First-principles data

an isolated Br⁰–Lu⁰ atom pair (collision: head-on, energy: CM frame, electronic state: lowest found) was studied in scalar-relativistic ωB97M-V (remark: not checked against measurements), where its apsis of the collision at 1 eV equals 1.874 angstrom, its apsis of the collision at 3 eV equals 1.811 angstrom, its apsis of the collision at 10 eV equals 1.663 angstrom, its apsis of the collision at 30 eV equals 1.448 angstrom, its apsis of the collision at 100 eV equals 1.162 angstrom and its apsis of the collision at 300 eV equals 0.912 angstrom.
Within scalar-relativistic MP2, an isolated pair of neutral Ne and Ge atoms (lowest electronic state found, head-on collision, by centre-of-mass energy) (remark: not checked against measurements; less sure, as one determinant describes the pair poorly) is found to have an apsis of the collision at 300 eV of 0.645 angstrom.
an isolated Sr⁰–Cd⁰ atom pair (collision: head-on, energy: CM frame, electronic state: lowest found) was studied in scalar-relativistic Hartree-Fock (remark: not checked against measurements), where its apsis of the collision at 1000 eV equals 0.684 angstrom and its apsis of the collision at 3000 eV equals 0.4811 angstrom.
an isolated pair of neutral Ar and Sb atoms (lowest electronic state found, head-on collision, by centre-of-mass energy) was studied in scalar-relativistic CCSD(T) (remark: not checked against measurements), where its apsis of the collision at 1000 eV equals 0.596 angstrom and its apsis of the collision at 3000 eV equals 0.4016 angstrom.
an isolated P⁰–Kr⁰ atom pair (collision: head-on, energy: CM frame, electronic state: lowest found) was studied in scalar-relativistic ωB97M-V (remark: not checked against measurements), where its apsis of the collision at 1000 eV equals 0.517 angstrom and its apsis of the collision at 3000 eV equals 0.3395 angstrom.
Within scalar-relativistic PBE0, an isolated Zn⁰–Tl⁰ atom pair (collision: head-on, energy: CM frame, electronic state: lowest found) (remark: not checked against measurements; lacks spin-orbit coupling, which matters here) is found to have an apsis of the collision at 1 eV of 2.174 angstrom, an apsis of the collision at 3 eV of 1.966 angstrom, an apsis of the collision at 10 eV of 1.694 angstrom, an apsis of the collision at 30 eV of 1.436 angstrom and an apsis of the collision at 100 eV of 1.158 angstrom.
Within scalar-relativistic r²SCAN, an isolated Rh⁰–Ag⁰ atom pair (collision: head-on, energy: CM frame, electronic state: lowest found) (remark: not checked against measurements) is found to have an apsis of the collision at 1000 eV of 0.699 angstrom and an apsis of the collision at 3000 eV of 0.502 angstrom.
Within scalar-relativistic ωB97M-V, an isolated pair of neutral Ca and Pt atoms (lowest electronic state found, head-on collision, by centre-of-mass energy) (remark: not checked against measurements; lacks spin-orbit coupling, which matters here) is found to have an apsis of the collision at 1 eV of 1.761 angstrom, an apsis of the collision at 3 eV of 1.682 angstrom, an apsis of the collision at 10 eV of 1.524 angstrom, an apsis of the collision at 30 eV of 1.326 angstrom and an apsis of the collision at 100 eV of 1.078 angstrom.
Within scalar-relativistic r²SCAN, an isolated Ni⁰–Re⁰ atom pair (collision: head-on, energy: CM frame, electronic state: lowest found) (remark: not checked against measurements; lacks spin-orbit coupling, which matters here) is found to have an apsis of the collision at 1 eV of 1.705 angstrom, an apsis of the collision at 3 eV of 1.632 angstrom, an apsis of the collision at 10 eV of 1.483 angstrom, an apsis of the collision at 30 eV of 1.293 angstrom and an apsis of the collision at 100 eV of 1.063 angstrom.
an isolated pair of neutral V and Ba atoms (lowest electronic state found, head-on collision, by centre-of-mass energy) was studied in scalar-relativistic PBE0 (remark: not checked against measurements), where its apsis of the collision at 1 eV equals 2.079 angstrom, its apsis of the collision at 3 eV equals 1.913 angstrom, its apsis of the collision at 10 eV equals 1.668 angstrom, its apsis of the collision at 30 eV equals 1.412 angstrom, its apsis of the collision at 100 eV equals 1.119 angstrom and its apsis of the collision at 300 eV equals 0.867 angstrom.
Within scalar-relativistic LDA, an isolated pair of neutral As and Sb atoms (lowest electronic state found, head-on collision, by centre-of-mass energy) (remark: not checked against measurements) is found to have an apsis of the collision at 1 eV of 1.783 angstrom, an apsis of the collision at 3 eV of 1.726 angstrom, an apsis of the collision at 10 eV of 1.596 angstrom, an apsis of the collision at 30 eV of 1.400 angstrom, an apsis of the collision at 100 eV of 1.134 angstrom and an apsis of the collision at 300 eV of 0.901 angstrom.
an isolated pair of neutral Be and La atoms (lowest electronic state found, head-on collision, by centre-of-mass energy) was studied in scalar-relativistic ωB97M-V (remark: not checked against measurements), where its apsis of the collision at 1000 eV equals 0.3836 angstrom and its apsis of the collision at 3000 eV equals 0.2389 angstrom.
an isolated C⁰–V⁰ atom pair (collision: head-on, energy: CM frame, electronic state: lowest found) was studied in scalar-relativistic LDA (remark: not checked against measurements), where its apsis of the collision at 1000 eV equals 0.3276 angstrom and its apsis of the collision at 3000 eV equals 0.2007 angstrom.
Within scalar-relativistic PBE0, an isolated pair of neutral Al and Mn atoms (lowest electronic state found, head-on collision, by centre-of-mass energy) (remark: not checked against measurements) is found to have an apsis of the collision at 1000 eV of 0.435 angstrom and an apsis of the collision at 3000 eV of 0.2866 angstrom.
Within scalar-relativistic LDA, an isolated Rb⁰–Pd⁰ atom pair (collision: head-on, energy: CM frame, electronic state: lowest found) (remark: not checked against measurements) is found to have an apsis of the collision at 1 eV of 1.866 angstrom, an apsis of the collision at 3 eV of 1.769 angstrom, an apsis of the collision at 10 eV of 1.596 angstrom, an apsis of the collision at 30 eV of 1.387 angstrom, an apsis of the collision at 100 eV of 1.132 angstrom and an apsis of the collision at 300 eV of 0.906 angstrom.
Within scalar-relativistic MP2, an isolated pair of neutral B and Ta atoms (lowest electronic state found, head-on collision, by centre-of-mass energy) (remark: not checked against measurements) is found to have an apsis of the collision at 1000 eV of 0.4133 angstrom and an apsis of the collision at 3000 eV of 0.2695 angstrom.